Calculated properties

According to r2SCAN ΔSCF on r2SCAN+rVV10 geometries, a surface Hf atom (bonded to 6 O, and to N of the adsorbate; 1.8 Å below the adsorbate-free surface's top heavy atom) beside the adsorbed product of the step O-H* + Ta(NMe2)5 → O-Ta(NMe2)4* + HNMe2 on (-111)-oriented monoclinic HfO2 with a hydroxylated surface holding 2.3 terminal OH, 2.3 bridged OH and 2.3 H2O per square nanometre (coverage = 0.76/nm2) (remark: its lab check passed, but had no case like this; the product may have lower forms; less sure for a transition metal in a compound) has a Hf 4f7/2 binding energy shift relative to the substrate peak of 0.17 eV, an initial-state component of the Hf 4f7/2 binding energy shift with respect to the substrate line of 0.20 eV and a final-state (screening) contribution to the Hf 4f7/2 binding energy shift from the substrate line of -0.03 eV.